{"formula": "tetragonal BeCN₂(100) slab", "sg": "No. 119", "case": "film 5.9 angstroms in thickness", "xc": "r2SCAN meta-GGA", "ionization potential [eV]": 6.28}
{"formula": "rhombohedral PbBrI", "sg": "No. 166", "xc": "r2SCAN+D3(BJ)", "lattice constant a [Å]": 4.514, "lattice constant c [Å]": 39.94}
{"formula": "monoclinic Ba₃Rh₇B₂", "sg": "No. 12", "case": "neutral vacant rhodium site (Va(Rh)) (6-fold site), periodic cell with 36 atoms", "xc": "HSE06 hybrid DFT", "density of states within about 0.4 eV of the Fermi level [states/eV per atom]": 0.451}
{"formula": "triclinic ordered Mg₀.₅Cd₀.₅Te", "sg": "No. 1", "case": "cadmium-site silver (Ag(Cd)) (site 1 of 2), 1 of 8 replaced", "xc": "r2SCAN meta-GGA", "substitution energy [eV]": 1.79}
{"formula": "trigonal TaAlSi(0001) slab", "sg": "No. 153", "case": "film 11.2 angstroms in thickness", "xc": "MS-B86bl", "work function [eV]": 3.86}
{"formula": "PbF₃", "case": "(001) slab, ~9 Å thick, outermost F replaced by Br", "xc": "DFT-LDA", "ionization potential [eV]": 7.66}
{"formula": "tetragonal MoAl", "sg": "No. 129", "xc": "r2SCAN meta-GGA", "density of states within about 0.2 eV of the Fermi level [states/eV per atom]": 0.436, "mean Fermi velocity [10⁵ m/s]": 4.616}
{"formula": "hexagonal Ta₂Co₃Si", "sg": "No. 194", "xc": "MACE-MPA-0 (machine-learned potential)", "volume [Å³ per atom]": 12.8}
{"formula": "KNa2CrO4", "sg": "I-42m", "xc": "r2SCAN meta-GGA", "spin polarisation near the Fermi level [%]": 100, "largest spin moment on one atom [μB]": 0.817}
{"formula": "W₅As₄", "case": "(110) slab, ~14 Å thick, outermost As replaced by Bi", "xc": "mBEEF", "density of states within about 0.2 eV of the Fermi level [states/eV per atom]": 0.527}
{"formula": "zircon-type ScAsO₄(110) slab", "sg": "No. 141", "case": "film 9.5 angstroms in thickness", "xc": "DFT-LDA", "ionization potential [eV]": 8.07}
{"formula": "tetragonal NpOs₂Si₂(100) slab", "sg": "No. 139", "case": "film 6.2 angstroms in thickness", "xc": "PBEsol+SOC", "density of states within about 0.2 eV of the Fermi level [states/eV per atom]": 1.769, "largest spin moment on one atom [μB]": 3.302, "largest orbital moment on one atom, in size [μB]": 3.308}
{"formula": "rhombohedral Ga₃AlP₃Sb", "sg": "No. 160", "case": "neutral phosphorus-on-gallium antisite (P(Ga)) (next to 4 P), relative to the pure elements, supercell of 32 atoms", "xc": "HSE06 hybrid DFT", "remark": "doubtful: it includes the strain energy of another functional's geometry", "formation energy [eV]": 3.03}
{"formula": "rhombohedral ordered MgS₀.₅Te₀.₅", "sg": "No. 160", "case": "neutral vacant magnesium site (Va(Mg)) (next to 3 S and 1 Te), relative to the pure elements, supercell of 64 atoms", "xc": "PBEsol+D3(BJ)", "remark": "doubtful: it includes the strain energy of another functional's geometry", "formation energy [eV]": 4.44}
{"formula": "Rh3Ge2", "sg": "P-3m1", "case": "neutral Ge vacancy, 30-atom cell", "xc": "r2SCAN meta-GGA", "remark": "doubtful", "density of states within about 0.4 eV of the Fermi level [states/eV per atom]": 0.422}
{"formula": "monoclinic Co₃GaAlIn₂", "sg": "No. 12", "xc": "SevenNet-l3i5 (machine-learned potential)", "transverse speed of sound in a polycrystal [km/s]": 2.418, "elastic Debye temperature [K]": 326.1}